DFT results

1. 1T-palladium disulfide: r²SCAN+rVV10 real dielectric function ε$_{1}$(633 nm) 4.1, optical dielectric constant (imaginary part, 633 nm) 27
2. TiMnSn [P63/mmc]: r²SCAN real dielectric function ε$_{1}$(633 nm) 4.6, optical dielectric constant (imaginary part, 633 nm) 17
3. Ba2AgIn4Ga3 [P-4m2]: r²SCAN real dielectric function ε$_{1}$(633 nm) -5.5, optical dielectric constant (imaginary part, 633 nm) 24
4. NbAuBi [I4/mmm]: r²SCAN real dielectric function ε$_{1}$(633 nm) 5.8, optical dielectric constant (imaginary part, 633 nm) 17
5. Ba$_{2}$PtAu [#11]: r²SCAN real dielectric function ε$_{1}$(633 nm) 6.9, optical dielectric constant (imaginary part, 633 nm) 13
6. titanium(I) fluoride (TiF) [#166]: r²SCAN+U+rVV10 real dielectric function ε$_{1}$(633 nm) 11, optical dielectric constant (imaginary part, 633 nm) 13
7. La$_{2}$NiPt$_{3}$Al$_{4}$ [#115]: r²SCAN real dielectric function ε$_{1}$(633 nm) -4.9, optical dielectric constant (imaginary part, 633 nm) 15
8. Mg2In5Ga2 [P-1]: r²SCAN real dielectric function ε$_{1}$(633 nm) -33, optical dielectric constant (imaginary part, 633 nm) 22
9. TaNi$_{6}$Zn$_{5}$ [#65]: r²SCAN real dielectric function ε$_{1}$(633 nm) -3.9, optical dielectric constant (imaginary part, 633 nm) 32
10. SrIrAs [#109]: r²SCAN real dielectric function ε$_{1}$(633 nm) 1.2, optical dielectric constant (imaginary part, 633 nm) 14
11. Nb$_{2}$FeAl$_{3}$ [#194]: r²SCAN real dielectric function ε$_{1}$(633 nm) 2.9, optical dielectric constant (imaginary part, 633 nm) 23
12. Sr2Au3 [Cmcm]: r²SCAN real dielectric function ε$_{1}$(633 nm) -4.0, optical dielectric constant (imaginary part, 633 nm) 11
13. Ta6Nb5Ir [Immm]: r²SCAN real dielectric function ε$_{1}$(633 nm) -4.5, optical dielectric constant (imaginary part, 633 nm) 20
14. LaScGe [P4/nmm]: r²SCAN real dielectric function ε$_{1}$(633 nm) 12, optical dielectric constant (imaginary part, 633 nm) 16
15. Sc$_{2}$MgNbC [#123]: r²SCAN real dielectric function ε$_{1}$(633 nm) 2.1, optical dielectric constant (imaginary part, 633 nm) 16
16. Pt$_{2}$Cu$_{2}$Au [#65]: r²SCAN real dielectric function ε$_{1}$(633 nm) -14, optical dielectric constant (imaginary part, 633 nm) 18
17. Pd$_{15}$Cu$_{4}$Au [#123]: r²SCAN real dielectric function ε$_{1}$(633 nm) -13, optical dielectric constant (imaginary part, 633 nm) 18
18. Sc$_{4}$Rh$_{3}$Pt [#166]: r²SCAN real dielectric function ε$_{1}$(633 nm) -5.9, optical dielectric constant (imaginary part, 633 nm) 9.7
19. holmium(III) hydride (HoH$_{3}$) [#165]: r²SCAN real dielectric function ε$_{1}$(633 nm) 8.9, optical dielectric constant (imaginary part, 633 nm) 0.34
20. ordered Ag$_{2}$In$_{0.5}$Ga$_{0.5}$ [#63]: r²SCAN real dielectric function ε$_{1}$(633 nm) -19, optical dielectric constant (imaginary part, 633 nm) 26
21. LaPtSn2 [Immm]: r²SCAN real dielectric function ε$_{1}$(633 nm) 6.4, optical dielectric constant (imaginary part, 633 nm) 19
22. VW$_{5}$Cr$_{4}$ [#123]: r²SCAN real dielectric function ε$_{1}$(633 nm) 5.5, optical dielectric constant (imaginary part, 633 nm) 29
23. La$_{5}$GeS$_{4}$ [#87]: r²SCAN+rVV10 real dielectric function ε$_{1}$(633 nm) 1.3, optical dielectric constant (imaginary part, 633 nm) 5.8
24. Ca3Sn5 [Cmcm]: r²SCAN real dielectric function ε$_{1}$(633 nm) -3.5, optical dielectric constant (imaginary part, 633 nm) 29
25. BaCaPtSi$_{3}$ [#69]: r²SCAN real dielectric function ε$_{1}$(633 nm) 2.5, optical dielectric constant (imaginary part, 633 nm) 9.3
26. Au$_{3}$Ga$_{2}$Al [#59]: r²SCAN real dielectric function ε$_{1}$(633 nm) -9.0, optical dielectric constant (imaginary part, 633 nm) 31
27. LaIrPdSn2 [P21/m]: r²SCAN real dielectric function ε$_{1}$(633 nm) -3.0, optical dielectric constant (imaginary part, 633 nm) 10
28. Mg2Ni2Al3 [C2/m]: r²SCAN real dielectric function ε$_{1}$(633 nm) 1.9, optical dielectric constant (imaginary part, 633 nm) 22
29. TaGeAs [#129]: r²SCAN real dielectric function ε$_{1}$(633 nm) 19, optical dielectric constant (imaginary part, 633 nm) 17
30. Mg$_{2}$Zn$_{3}$Ga [#8]: r²SCAN real dielectric function ε$_{1}$(633 nm) -4.7, optical dielectric constant (imaginary part, 633 nm) 33
31. SrPd$_{2}$Al$_{3}$ [#191]: r²SCAN real dielectric function ε$_{1}$(633 nm) -9.2, optical dielectric constant (imaginary part, 633 nm) 11
32. Pt3Al [I4/mcm]: r²SCAN real dielectric function ε$_{1}$(633 nm) 11, optical dielectric constant (imaginary part, 633 nm) 29